| Compound | Symmetry | Case | Functional | Density of states within about 0.2 eV of the Fermi level [states/eV per atom] |
|---|---|---|---|---|
| Bi2Te3-type In2Te3 | R-3m | -1.2% biaxial strain in the (0001) plane | LDA | 0.308 |